Computed values

Compound & Space group & Case & Theory & Remark & Result \\
\hline
PbBi2SnO6 & R3, rhombohedral & - & LDA & - & electron effective mass 0.79 m_e \\
NOIF4 & I4cm, tetragonal & pressure: 3 GPa & HSE06+D3 & - & V/N 14.6 Å3/atom \\
Ba4BiSbO8 & Cmmm & - & r2SCANh & - & calculated bandgap energy 2.74 eV \\
HgBe3S3Se & R3m, rhombohedral & -2% uniaxial deformation along [11-20] & PBEsol & without LO-TO splitting & maximum zone-center phonon frequency (no LO-TO splitting) 641 1/cm \\
orthorhombic cadmium stannate & - & -1.2% equibiaxial strain in (100) & r²SCAN & - & lowest zone-center optical phonon frequency (negative if imaginary) 77.18 1/cm \\
CdMgSTe & Pmm2, orthorhombic & - & r²SCAN & - & static dielectric constant ε0 8.5 \\
InAlPSb & Pmc21, orthorhombic & - & HSE06 & - & V/N 27.2 Å3/atom \\
In2Au3Sb5 & R3m, rhombohedral & - & PBEsol & - & density of states within about 0.2 eV of the Fermi energy 0.594 states/eV per atom \\
LaBiO2Te & I4mm, tetragonal & - & PBEsol & - & lowest zone-center optical phonon frequency (negative if imaginary) 54.21 1/cm \\
BeZn3Se4 & I-42m & - & SG4 & - & V/N 20.8 Å3/atom \\
YNi3Ga2 & Cmmm & - & HSE06 & - & density of states within about 0.2 eV of the Fermi energy 0.558 states/eV per atom \\
Rb2Cd2F4BrCl & I4mm, tetragonal & - & WC & - & calculated bandgap energy 2.94 eV \\